DFT results

crystal	case	functional	remark	result
an O vacancy near the interface of HfO2 on GaAs(110)	2.0 Å into the amorphous HfO2 from interface 1, the upper (110) face of GaAs against HfO2, at a site bonded to 3 Hf	HISS	one site in one model; a lower structure may be missing; the same calculation in HSE06 missed its lab check	trap energy ET − EV for the +2/+1 transition, with respect to the GaAs valence band 0.37 eV
regular As-As bond with an added H atom near the Al2O3/As-terminated GaAs(001) interface	1.0 Å below the upper Al2O3/As-terminated GaAs(001) interface (interface 1), in the GaAs	TASK	one site in one model; one charge is only metastable; includes a wider rearrangement of the stack; the same calculation in HSE06 missed its lab check	trap energy ET − EV for the +1/0 transition, with respect to the GaAs valence band -0.03 eV; trap energy ET − EV for the +1/-1 transition, with respect to the GaAs valence band -0.03 eV
V_As near the In0.5Ga0.5P/GaAs(001) interface, with the In0.5Ga0.5P pseudomorphic	7.7-Å depth into GaAs relative to interface 1, bonded to 4 Ga atoms	TASK	one site in one model; the same calculation in HSE06 missed its lab check	trap energy ET − EV for the +1/-1 transition, with respect to the GaAs valence band 0.62 eV